Computed values

compound & symmetry & case & theory & remark & surface energy σ [J/m²] \\
\hline
ZrRhCu & P4/nmm & (111) surface & DFT-r2SCAN & - & 1.79 \\
orthorhombic RbLuZnSe3 & Cmcm & (010) slab & DFT-r2SCAN & - & 0.26 \\
monoclinic Ag2In2GeS6 & Cc & (010) slab & r2SCAN+rVV10 & - & 0.64 \\
SrCr2O4 & Pmmn & (010) surface & DFT-r2SCAN & may be polar & 1.39 \\
trigonal AgSn2Se3 & P-3m1 & (01-12) slab & r2SCAN+rVV10 & - & 0.40 \\
tetragonal Ag2CdSiS4 & I-42m & (001) slab & DFT-r2SCAN & - & 0.34 \\
GaN & - & (21-30) slab & r2SCAN+rVV10 & - & 2.19 \\
monoclinic InAs2Se6 & C2/c & (11-1) slab & r2SCAN+rVV10 & - & 0.16 \\
triclinic Ca4TiN4 & P-1 & (011) slab & r2SCAN+rVV10 & - & 1.32 \\
trigonal BaGeTeO6 & P312 & (0001) slab & r2SCAN+rVV10 & - & 1.07 \\
Ta2PtBe2 & P4/mbm & (111) surface & DFT-r2SCAN & - & 2.94 \\
NiAs-type TiSb & P6_3/mmc & (11-23) slab & r2SCAN+rVV10 & - & 1.39 \\